Simulation summary

[HSE06 on r²SCAN+rVV10 geometries] Ge in place of Ga at the 180° domain wall on (21-30) in wurtzite GaN, an IDB* with a kink every 2½ cells, whose step moves those kinks, charge +1, one defect per 87 Å² of wall (remark: not checked against measurements): ΔE‡ for motion of the undefected domain wall, same area of wall = 1.137 eV
[G0W0@ωB97X-D3(BJ)//ωB97X-D3(BJ)] gaseous ZrCpBr3, name: tribromo(cyclopentadienyl)zirconium (remark: not checked against measurements): ionisation energy of occupied level 13, counted from the highest, degenerate levels grouped = 23.3 eV, ionisation energy of occupied level 14, counted from the highest, degenerate levels grouped = 23.6 eV, ionisation energy of occupied level 15, counted from the highest, degenerate levels grouped = 28.0 eV, ionisation energy of occupied level 16, counted from the highest, degenerate levels grouped = 37.8 eV
[r²SCAN ΔSCF on r²SCAN+rVV10 geometries] (10-10) surface of AlN with one OH group bound to each outermost aluminum atom and one hydrogen atom to each outermost nitrogen atom, Cl atom (bonded to Si; accepting an H bond from N; one of 2 alike) of intact adsorbed SiH2Cl2, coverage 1.08 per nm² (remark: not checked against measurements; the surface is metastable, as it has a lower form): ΔBE(Cl 2p3/2) vs. Cl bonded to Si in SiH2Cl2(g) = -3.30 eV, initial-state term of ΔE_B(Cl 2p3/2) relative to Cl attached to Si in SiH2Cl2 gas = -1.91 eV, final-state contribution to the Cl 2p3/2 core-level shift relative to Cl bonded to Si in gas-phase SiH2Cl2 = -1.39 eV
[r²SCAN+rVV10] (101)-oriented alpha-cristobalite SiO2 with 4.9 Q3 Si-OH surface sites per nm², band of the bend of OH bonded to Si (mixed with the umbrella of CH3 bonded to Si; the higher in wavenumber of 2 such; one mode per cell) at the reacting site after the step O-H* + SiMe2(NMe2)2 → O-SiMe2(NMe2)* + HNMe2, 1.6 nm² cell (remark: not checked against measurements; the product may have lower forms): I_IR per cell (E ⊥ surface) = 54 km/mol
[HSE06 on r²SCAN geometries] a-In–Ga–Zn–O with cation ratio In:Ga:Zn = 1:4:1, In atom (bonded to 6 O; 2.80 Å from the defect) at interstitial H (charge +1; as a hydroxyl; nearest metals Ga at 2.3 Å, Zn at 2.3 Å, Ga at 2.4 Å, Ga at 2.5 Å and In at 2.8 Å) (remark: such values missed their lab check, which had only other elements; a learned potential made the glass; the sign means little, as η is near 1): nuclear quadrupole interaction constant C_Q(¹¹⁵In) = 202 MHz
[LAK on r²SCAN geometries] a-In–Ga–Zn–O with cation ratio In:Ga:Zn = 1:2:1, O atom (bonded to 1 Ga and 2 Zn; 2.87 Å from the defect) at an O vacancy holding one H (charge +1; as H on metal; the missing O was bonded to 1 In, 1 Ga and 1 Zn; nearest metals Zn at 2.0 Å, Ga at 2.0 Å, In at 2.9 Å, Ga at 3.1 Å and Ga at 3.2 Å) (remark: such values missed their lab check; a learned potential made the glass): ¹⁷O QCC (C_Q) = 5.10 MHz
[rev-vdW-DF2] an adlayer of C2H4 on Ir(100), 1.19 nm² cell (remark: a forced packing, past saturation): work function at a coverage of 7.6 per nm² = 4.17 eV, mean net charge per adsorbate from Bader analysis, coverage 7.6 per nm² = -0.20 e
[r2SCAN meta-GGA] 4H-silicon carbide, substitutional vanadium impurity at the silicon site complexed with antisite carbon on the silicon sublattice, 4H polytype, charge -1, C1 symmetry, local vibrational mode: the 3rd highest of 5 found about its light atoms, mostly of atoms other than the defect's C, in a phonon gap (remark: the defect has a further local mode, which wasn't calculated): proportion of the vibrational mode's kinetic energy localised on one carbon atom 1.69 Å from the defect's carbon = 0.16, normalized kinetic energy distribution (KED) weight of the C atom contributing most to the mode out of 3 nearby = 0.13, proportion of the vibrational mode's kinetic energy localised on one carbon atom 1.70 Å from the defect's carbon = 0.10, proportion of the vibrational mode's kinetic energy localised on one carbon atom 1.61 Å from the defect's carbon = 0.08, fractional contribution of the defect's carbon atom to the kinetic energy of the mode = 0.08, squared amplitude of the normalised mass-weighted eigenvector on a nearby C atom (2nd largest value among 3 such atoms) = 0.07